DFT results

Calculations on the (1 0 0) surface of Sr2SnS3 (C2/c, no. 15) (film 12.6 angstroms in thickness) with r2SCAN yield a computed band gap of 1.45 eV. Calculations on the (1 0 0) surface of Pb3Sn2SeTe4 (I4/mmm, no. 139) (film 6.7 angstroms in thickness) with MACE-MPA-0 (machine-learned potential) yield a surface energy of 0.35 J/m². With PBEsol, we obtain for B_i^{×} in Zr4RhCo (I422, no. 97) (24-atom host supercell) a density of states within about 0.4 eV of the Fermi level of 1.066 states/eV per atom. Calculations on V3Fe2 (P4/mmm, no. 123) with r2SCAN (remark: doubtful: two programs disagree under PBEsol) yield a spin polarisation near the Fermi level of 20.04 %. With PBEsol, we obtain for a neutral Cu vacancy in YScCu (P4/nmm) (24-atom cell) a density of states within about 0.4 eV of the Fermi level of 1.160 states/eV per atom. Calculations on Pt5Te (C2/m, no. 12) with optB88-vdW (remark: doubtful: it includes the strain energy of another functional's geometry) yield an energy of formation of 0.09 eV per atom. With HISS, we obtain for Al substituting for Ge (4-fold site) in Y2Co4GaGe3 (C222) (1 in 9) (remark: doubtful: the cells may differ in a second way, such as a distortion that only some of them made, so their differences needn't come from the stated change) a density of states within about 0.4 eV of the Fermi level of 0.305 states/eV per atom. Calculations on Zr_Sc (6-fold site) in Sc7Cl12 (R-3, no. 148) (1 out of 14) with PBEsol yield a substitution energy of 1.20 eV. With r2SCAN+D4, we obtain for the (0 1 0) surface of AgCdAlTe3 (Cm, no. 8) (film 11.1 angstroms in thickness) a surface energy of 0.35 J/m². Calculations on Nb_Si in thortveitite-type Y2Si2O7 (1 out of 6) with r2SCAN yield a net spin moment of the cell of 1 μB. With r2SCAN+D3(BJ), we obtain for Rb2K2CdP2 (R-3m, no. 166) a volume of 37.3 Å³ per atom. With r2SCAN, we obtain for Zr3ZnIn2 (P4/mmm) a density of states within about 0.2 eV of the Fermi level of 0.659 states/eV per atom. With AM05, we obtain for the (010) surface of Hf3Se (Cmcm) (10.2 Å film) a work function of 3.25 eV. Calculations on Ga_Sn in MgZr6Sn (P-6m2, no. 187) (1 out of 6) with N12 yield a density of states within about 0.4 eV of the Fermi level of 0.983 states/eV per atom. With SCAN, we obtain for SiP (Pnnm, no. 58) a median energy of the optical transitions of 4.235 eV. Calculations on La5Ag4Sn (P4/mmm) with r2SCAN yield a lattice constant a of 3.833 Å, a lattice constant c of 19.31 Å, a density of 7.286 g/cm³, a mean distance to the nearest neighbour of 3.310 Å and a shortest distance between two atoms of 3.261 Å.